When electron ionization of gaseous CoF(CO)2 with neutral loss of CoF(CO) to leave CO⁺ and 2 free electrons is calculated with PBE0-D3(BJ)//ωB97X-D3(BJ) (remark: not checked against measurements), the thermochemical threshold at 0 K is 14.90 eV.

When the gas-phase dissociative electron attachment e⁻ + AsH2(OiPr) → AsH2⁻ + OiPr is calculated with B2GP-PLYP-D3(BJ)//ωB97X-D3(BJ) (remark: not checked against measurements), the thermochemical threshold at 0 K is 1.77 eV.